DFT results

HISS gives a single H trapped at an O vacancy in amorphous In–Ta–O with an In:Ta cation ratio of 5:1 (n-type limit (E_F at the CBM), references ½O₂ and ½H₂) (remark: a learned potential made the glass; not checked against measurements; single trapped electrons weren't searched, and may be lower in hybrids) a standard deviation over sites of the formation energy (charge +1) of 0.57 eV.
HSE06 (relaxed in HSE06) gives Cl_i in low-density a-InGaZnO₄ (ρ = 5.24 g/cm³) (E_F − E_CBM = 0, Δμ = 0 with respect to ½Cl₂) (remark: a learned potential made the glass; not checked against measurements) a standard deviation over sites of the formation energy (charge -1) of 0.22 eV.
HSE06 (relaxed in HSE06) predicts that V_O in amorphous In-Sn-O (In:Sn = 9:1 at. ratio) (E_F − E_CBM = 0, Δμ = 0 with respect to ½O₂) (remark: a learned potential made the glass; not checked against measurements; some of its traps are shallow in r2SCAN, and may ionise in a larger cell; at some sites another trap is over 1 eV lower) has a standard deviation over sites of the formation energy (charge 0) of 0.54 eV.
r²SCAN predicts that one H atom captured in an O vacancy in a-InWZnO_x (In:W:Zn = 3:1:2) (n-type limit (E_F at the CBM), references ½O₂ and ½H₂) (remark: a learned potential made the glass; not checked against measurements; single trapped electrons weren't searched, and may be lower in hybrids) has a standard deviation over sites of the formation energy (charge +1) of 0.31 eV.
HSE06 (relaxed in HSE06) gives one H atom captured in an O vacancy in a-InSnZnO_x (In:Sn:Zn = 1:1:1) (n-type limit (E_F at the CBM), references ½O₂ and ½H₂) (remark: a learned potential made the glass; not checked against measurements) a standard deviation over sites of the formation energy (charge +1) of 0.25 eV.
HSE06 (relaxed in HSE06) predicts that V_O in amorphous Sn-Zn-O (Sn:Zn = 1:1 at. ratio) (E_F − E_CBM = 0, Δμ = 0 with respect to ½O₂) (remark: a learned potential made the glass; not checked against measurements; some of its traps are shallow in r2SCAN, and may ionise in a larger cell) has a standard deviation over sites of the formation energy (charge 0) of 0.50 eV.